DFT results

Q: What does RPBE give for Ta in place of Si at the Σ = 5 (310) symmetric tilt grain boundary (tilt axis [001]) in fluorite NiSi2 (solute coverage of one atom per 0.92 nm²) (remark: not checked against measurements; the solute relaxes over 1 Å off that site)?
A: The segregation energy from its most stable form, off the lattice sites beside an empty Si site, in bulk NiSi2 (negative if bound) (most stable site) is -1.11 eV.